Simulation summary

Formula & Space group & Functional & Wavenumber ν̃ of the most intense IR line [1/cm] & Integrated molar absorption coefficient of the strongest IR band [km/mol] & sum of infrared (IR) band intensities [km/mol] & Maximum polar-mode LO frequency ωLO [1/cm] \\
\hline
rhombohedral Ce2SeF4 & R-3m & r2SCAN+U and HSE06 & 174 & 1124 & 2831 & 438 \\
Ba3AlS4Cl & Pnma & r2SCAN+rVV10 and r2SCAN & 494 & 571 & 3086 & 524 \\
CaIrO3-type MgGeO3 & - & r²SCAN & 380 & 1316 & 3661 & 783 \\
orthorhombic KP & P2_12_12_1 & r2SCAN+rVV10 and r2SCAN & 161 & 45.0 & 225 & 374 \\